Simulation summary

| formula | system | method | remark | NQCC C_Q for ¹⁷O [MHz] | electric field gradient asymmetry parameter |
|---|---|---|---|---|---|
| am-InGaZnO4 | O atom (of a hydroxyl; neighbours Ga at 1.86 Å (which has 4 O), Zn at 2.04 Å (4 O), Zn at 2.48 Å (5 O); H at 0.985 Å; 0.99 Å from the defect) at interstitial H (charge +1; as a hydroxyl; nearest metals Zn at 2.3 Å, Ga at 2.5 Å, Zn at 2.6 Å, Ga at 2.7 Å and Zn at 3.4 Å) | HSE06 on r2SCAN geometries | such values missed their lab check; a learned potential made the glass; the sign means little, as η is near 1 | 5.65 | 0.95 |